Cu impurity at the bcc Mo Σ9 (114)[1-10] symmetric tilt GB, dopant on Mo site, 1.19 dopant atoms/nm²; r2SCAN meta-GGA; shortest Cu-Mo distance: 2.52 Å; Bader charge of the Cu solute: -0.67 e; expansion normal to the boundary, relative to the clean one: -0.08 Å